DFT results

We ran DFT-PBEsol on Fe2NiSi [F-43m] (at 5 GPa) and found that its D(E) averaged from about 0.2 eV below to about 0.2 eV above E$_F$ is 1.009 states/eV per atom, its avg. Fermi velocity v$_F$ is 2.735 10⁵ m/s, its spin polarisation in the vicinity of the Fermi level is -50.29 % and its largest single-site spin moment (m$_{max}$) is 2.425 μ_B.

When Na2Ni2B2O7 [Cc] is calculated with PBE+U, the average volume per atom is 12.3 Å^3/atom.

When GeC [P3m1] (-4.5% biaxial strain in the (0001) plane) is calculated with r2SCAN+D3(BJ), the directionally averaged hole effective mass (harmonic mean) is 0.471 m₀, the ΔE vs. the undeformed cell is 86.26 meV per atom and the average in-plane stress (tensile positive) is -28.39 GPa.

When PdAuBi$_8$ [C222] ((100) biaxial strain, ε$_∥$ = -3%, ε$_⊥$ = 0) is calculated with DFT-r2SCAN, the mean nearest-neighbour distance is 2.909 angstrom, the shortest center-to-vertex distance in the Au coordination polyhedron is 2.960 angstrom and the maximum first-shell bond length around gold is 3.027 angstrom.

When ScInAl$_4$N$_6$ [Cm] (+1.5% isotropic strain within the (010) plane) is calculated with DFT-PBEsol, the maximum first-shell bond length around nitrogen is 2.195 angstrom and the ε$_⊥$ (normal to the (010) plane) is -1.149 %.

When fluorite-type Al$_2$Cu [Fm-3m] (-2% isotropic strain within the (001) plane) is calculated with DFT-PBEsol (remark: without LO-TO splitting), the top zone-centre optical mode is 317 1/cm.

When LuAgV$_4$O$_{12}$ [P-1] is calculated with DFT-PBEsol, the formation energy per atom is -2.38 eV/atom.

When HfS$_2$ [P6$_3$mc] is calculated with PBE+D3(BJ), the Voigt–Reuss–Hill shear modulus is 24.24 GPa, the Hill Young's modulus E$_H$ is 60.37 GPa, the elastic modulus C$_{11}$ is 144.0 GPa, the elastic modulus C$_{12}$ is 28.24 GPa and the elastic modulus C$_{13}$ is 9.67 GPa.

We ran r2SCAN+D3(BJ) on AlN and found that its wavenumber of the lowest-lying optical phonon at the Brillouin zone centre (negative if imaginary) is 249.6 1/cm, its ⟨ε$_∞$⟩ is 4.186, its zero-frequency electronic refractive index (directional average) is 2.046 and its refractive index difference n$_e$ − n$_o$ is 0.046. When it is measured, the electronic permittivity is 4.6 and the refractive index is 2.15 (wurtzite, 300 K, infrared).

We ran PET-OMat-S (machine-learned potential) on PdNi6Cu2Sn3 [P-3m1] (-4.5% biaxial strain in the (0001) plane) and found that its ΔE vs. the undeformed cell is 54.99 meV per atom and its average in-plane stress (tensile positive) is -14.56 GPa.

When LiAgTaNbO$_6$ [R3] (+2% [1-100] uniaxial strain, lateral dimensions fixed) is calculated with DFT-PBE (remark: doubtful), the directionally averaged hole effective mass (harmonic mean) is 1.831 m₀.

We ran PET-MAD-S 1.6 (machine-learned potential) on ordered In$_{0.8}$Al$_{0.2}$P [R3m] and found that its elastic modulus C$_{44}$ is 28.58 GPa.

When a two-dimensional structure of ordered W$_{0.5}$Mo$_{0.5}$O$_3$ is calculated with DFT-PBE (remark: doubtful), the E$_{vac}$ − E$_{VBM}$ is 8.61 eV.

When ordered Mg$_{0.5}$Zn$_{0.5}$O [Pmn2$_1$] (uniaxial [010] strain of -1%) is calculated with MACE-MPA-0 (machine-learned potential), the ΔE vs. the undeformed cell is 0.467 meV per atom and the uniaxial normal stress (compression negative) is -1.220 GPa.

We ran PBEsol+D3(BJ) on ordered Hg$_{0.25}$Zn$_{0.75}$S$_{0.5}$Se$_{0.5}$ [Pmm2] and found that its electron effective mass is 0.10 m₀.

When ordered ZrSn$_{0.5}$Si$_{0.5}$O$_4$ [Pmmm] (in the unit cell of Ge$_2$SnSiO$_8$) is calculated with DFT-PBEsol (remark: without LO-TO splitting), the top zone-centre optical mode is 1049 1/cm.

We ran RPBE on BaSrHfZrO6 [P2/m] (at 8 GPa) and found that its electron effective mass is 0.51 m₀.

We ran DFT (LDA) on Ga$_6$Se$_7$ [P2$_1$/m] and found that its average volume per atom is 20.7 Å^3/atom.

We ran MACE-MPA-0 (machine-learned potential) on Mn2AlC2 [Cmmm] (remark: doubtful: it relaxed to a cell whose proportions differ from the given one's by over 8%) and found that its wavenumber of the lowest-lying optical phonon at the Brillouin zone centre (negative if imaginary) is -274.8 1/cm.

We ran DFT-r2SCAN on Sn$_2$GeC [P-4m2] (+1% isotropic strain within the (001) plane) and found that its cell parameter a is 3.973 angstrom, its unit-cell parameter c is 5.614 angstrom, its mass per unit volume is 6.036 g/cc, its mean nearest-neighbour distance is 2.374 angstrom, its shortest center-to-vertex distance in the C coordination polyhedron is 2.308 angstrom and its maximum first-shell bond length around carbon is 2.308 angstrom.

When RhPt$_3$Al$_6$ [P3m1] is calculated with PET-OMat-S (machine-learned potential), the bulk modulus K is 149 GPa.

When ordered K$_{0.5}$Li$_{0.5}$HS [P-4m2] is calculated with PBE+D3(BJ), the calculated band gap is 3.08 eV.

We ran revPBE on C3HfWZr [P3m1, No. 156] (cell parameters taken from ZrWTaC3) and found that its D(E) averaged from about 0.2 eV below to about 0.2 eV above E$_F$ is 0.247 states/eV per atom.

We ran DFT-PBEsol on CuAu-ordered In$_{0.5}$Ga$_{0.5}$Sb (uniaxial [110] strain of +2%) and found that its ΔE vs. the undeformed cell is 1.609 meV per atom and its uniaxial normal stress (compression negative) is 0.904 GPa.